Calculated properties

Formula & Space group & System & Method & Remark & Lowest stable charge state [e] \\
\hline
monoclinic hafnium(IV) oxide & - & C$_{O}$-V$_{O}$ & HSE06 & shallow levels aren't counted & -2 \\
hafnium zirconate (HfZrO$_4$) & Pc & Sr$_{Hf}$-Y$_{Hf}$, an ordered alloy & HSE06 & shallow levels aren't counted & -3 \\